Simulation summary

[r²SCAN] intermetallic Ca2AuGa3Al4 in P-4m2: enthalpy of formation = -0.46 eV atom⁻¹
[r2SCAN+rVV10] Ge3Te2Se in Pmmn: enthalpy of formation = -0.06 eV atom⁻¹
[r2SCAN+U] Co2VO3(PO4) in Cm: enthalpy of formation = -2.07 eV atom⁻¹
[r²SCAN] La2Ir9Al16 in Immm: enthalpy of formation = -0.94 eV atom⁻¹
[r2SCAN+rVV10] Tl2BaNb2O7 (thallium barium niobium oxide) in C2/m: enthalpy of formation = -2.57 eV atom⁻¹
[r²SCAN] intermetallic MnPd6Au12 in R-3: enthalpy of formation = -0.10 eV atom⁻¹
[r²SCAN] Mn3Ni2RhP3 in Amm2: enthalpy of formation = -0.66 eV atom⁻¹
[r2SCAN+rVV10] SrPb2CdCl8 (strontium lead cadmium chloride) in P2/m: enthalpy of formation = -1.75 eV atom⁻¹
[r2SCAN+U] Pu2TeF4 in R-3m: enthalpy of formation = -3.56 eV atom⁻¹
[r2SCAN+rVV10] C19H16N2O2S in P-1: enthalpy of formation = -0.08 eV atom⁻¹
[r2SCAN+rVV10] USn2Cl8 (uranium tin chloride) in C2/m: enthalpy of formation = -1.63 eV atom⁻¹
[r²SCAN] intermetallic MnRhPdAl in I-4m2: enthalpy of formation = -0.79 eV atom⁻¹
[r²SCAN] intermetallic La2Rh5Zn2In in P4/mbm: enthalpy of formation = -0.61 eV atom⁻¹
[r²SCAN] La(SO4)Cl in P21/c: enthalpy of formation = -2.44 eV atom⁻¹
[r²SCAN] intermetallic Mg3InAl in Pnma: enthalpy of formation = -0.05 eV atom⁻¹
[r²SCAN] K3Li2HgF8 in P-3m1: enthalpy of formation = -2.49 eV atom⁻¹